First-principles data

Within GGA-PBEsol, the (100) facet of Cu<sub>5</sub>Zn<sub>2</sub>Al (I4/mmm) (film 3.7 angstroms in thickness) (remark: doubtful) is found to have a WF of 4.37 eV.
Within rVV10, a substitutional iron impurity at the silicon site in orthorhombic silicon disulfide (Ibam) (substitution level 1/16) is found to have a total spin magnetic moment of the cell of 4 Bohr magnetons and a maximum site-projected spin moment of 2.874 Bohr magnetons.
A neutral Mg-on-V antisite in MgVRu2 (P4/mmm) (32-atom cell) was studied in HSEsol, where its density of states within about 0.4 eV of the Fermi energy equals 0.593 states/eV per atom.
Zr2AgAuZn4 (Amm2) was studied in HSE, where its density of states within about 0.4 eV of the Fermi energy equals 0.394 states/eV per atom and its mixing energy relative to ZrAuZn<sub>2</sub> and ZrAgZn<sub>2</sub> in the Cmcm structure equals 2.948 meV atom⁻¹.
Within DD-r2SCANH, a neutral missing scandium atom in ScBi<sub>3</sub>O<sub>6</sub> (P2<sub>1</sub>/c) (40-atom simulation cell) is found to have a calculated highest occupied to lowest unoccupied eigenvalue gap of 1.367 eV, a total spin magnetic moment of the cell of 1 Bohr magnetons and a maximum site-projected spin moment of 0.214 Bohr magnetons.
MgZn<sub>2</sub>S<sub>2</sub>Te (Imm2) was studied in GLLB-SC, where its calculated lowest direct band-gap energy E<sub>dir</sub> equals 2.382 eV.
A (100)-oriented slab of CeCu2Si2 (cerium copper silicide) (about 8 Å thick, with La for the outermost Ce) was studied in HSE12s, where its density of states within about 0.2 eV of the Fermi energy equals 0.403 states/eV per atom.
HfMn<sub>5</sub>O<sub>6</sub> (P-6) was studied in r2SCAN+rVV10 (remark: not the ground state), where its mean atomic volume equals 11.7 Å³/atom.
Within r²SCAN, a substitutional germanium impurity at the manganese site in FrRbMnF<sub>5</sub> (Pmmm) (substitution level 1/4) (remark: doubtful: the cell isn't fully relaxed) is found to have a total spin magnetic moment of the cell of 5 Bohr magnetons and a maximum site-projected spin moment of 4.326 Bohr magnetons.
Within r²SCAN, the (001) facet of NiNbO<sub>4</sub> (C2/m) (film 6.1 angstroms in thickness) is found to have a maximum site-projected spin moment of 0.973 Bohr magnetons.
Within HSE, Pb<sub>4</sub>Sn<sub>2</sub>S<sub>2</sub>Te<sub>3</sub>Se (Amm2) (remark: doubtful: the cell and its end members may not have kept one structure) is found to have a mixing energy relative to Pb<sub>2</sub>SnSSe<sub>2</sub> and Pb<sub>2</sub>SnSTe<sub>2</sub> in the I4/mmm structure of 5.827 meV atom⁻¹.
Within MACE-MPA-0 (machine-learned potential), LaYPS (R3m) (remark: without LO-TO splitting) is found to have a highest phonon wavenumber at q = 0 (without LO–TO splitting) of 276 1/cm.
A substitutional phosphorus impurity at the oxygen site in niobium monoxide (Pm-3m) (doped with 16.7% phosphorus) was studied in revTPSS, where its density of states within about 0.4 eV of the Fermi energy equals 0.382 states/eV per atom.
Within GGA-PBEsol, a (100) slab of W<sub>5</sub>Mo<sub>4</sub> (thickness ≈ 9 Å) is found to have a WF of 4.20 eV.
Within SevenNet-l3i5 (machine-learned potential), Sr<sub>2</sub>AgAuBi<sub>2</sub> (P-4m2) is found to have a modulus of rigidity (Hill average) of 4.19 GPa, a Hill-averaged Young's modulus of 12.18 GPa, a mixing energy relative to SrAuBi and SrAgBi in the F-43m structure of -11.40 meV atom⁻¹, a VRH Poisson's ratio of 0.454, a polycrystalline longitudinal elastic wave velocity v<sub>l</sub> of 2.498 km s⁻¹ and a transverse wave speed c<sub>T</sub> in a polycrystalline solid of 0.723 km s⁻¹.
1T-hafnium ditelluride was studied in rVV10, where its density of states within about 0.4 eV of the Fermi energy equals 0.284 states/eV per atom.
Within r²SCAN, a substitutional bismuth impurity at the cadmium site (site 1 of 2) in Cd<sub>4</sub>SnSe<sub>5</sub> (C2/m) (substitution level 1/12) is found to have a density of states within about 0.4 eV of the Fermi energy of 0.090 states/eV per atom.
The (110) facet of ZrIrNiAl (F-43m) (film 4.4 angstroms in thickness) was studied in r²SCAN, where its WF equals 3.78 eV.
The (001) surface of CaAuGa (C2/m) (10.7 Å film) was studied in r²SCAN, where its WF equals 2.94 eV.
Within optB88-vdW, La<sub>2</sub>Rh<sub>3</sub>Ge (R-3m) is found to have a density of states within about 0.4 eV of the Fermi energy of 0.529 states/eV per atom.
Within HSE, the (001) facet of Rb<sub>2</sub>SrSnTe<sub>4</sub> (I-42m) (film 15.9 angstroms in thickness) is found to have a calculated lowest direct band-gap energy E<sub>dir</sub> of 1.838 eV.
A substitutional silicon impurity at the carbon site (site 1 of 2) in Hf<sub>4</sub>NbC<sub>2</sub>N<sub>3</sub> (Cm) (substitution level 1/6) was studied in r2SCAN+SOC (remark: doubtful: it includes the strain energy of another functional's geometry), where its substitutional energy equals 4.25 eV.
Within PBEsol+SOC, rock salt neptunium antimonide is found to have a magnetic moment per atom of 1.74 μB per atom.
The (100) surface of Cs2SnBr4I2 (I4/mmm) (7.9 Å film) was studied in AM05, where its ionisation energy equals 6.15 eV.
The (001) surface of LiScSi2O6 (C2/c) (7.5 Å film) was studied in MS-PBEl, where its calculated band-gap energy equals 2.80 eV.
Within r²SCAN, AlNb<sub>2</sub>W<sub>5</sub> (Pm) is found to have a mass density of 14.45 g/cm³, a mean nearest-neighbour (NN) spacing of 2.731 angstrom, a unit-cell edge length a of 5.513 angstrom, a length of lattice vector b of 4.508 angstrom, a c of 5.516 angstrom and a β (conventional cell) of 108.4 deg.
The (100) facet of LiMgBN<sub>2</sub> (I-4m2) (film 15.1 angstroms in thickness) was studied in GGA-PBEsol, where its calculated lowest direct band-gap energy E<sub>dir</sub> equals 2.533 eV.
Within HSEsol, HgZn4Te5 (I-4m2) is found to have a calculated band-gap energy of 1.43 eV.
Sr2TeBr2 (P-3m1) was studied in B3PW91, where its calculated largest energy gap near the Fermi level equals 4.158 eV and its calculated highest occupied to lowest unoccupied eigenvalue gap equals 4.158 eV.
As substituting for Se in a sheet of GeSSe (8.33% As) was studied in r²SCAN, where its calculated largest energy gap near the Fermi level equals 0.389 eV and its calculated highest occupied to lowest unoccupied eigenvalue gap equals 0.000 eV.
Within r²SCAN, CsRb<sub>3</sub>Ba<sub>4</sub>As<sub>2</sub>Sb<sub>2</sub> (I4mm) is found to have an E<sub>f</sub> of -0.93 eV per atom.
KAg<sub>2</sub> (P6<sub>3</sub>/mmc) was studied in vdW-DF3-opt2, where its density of states within about 0.4 eV of the Fermi energy equals 0.271 states/eV per atom.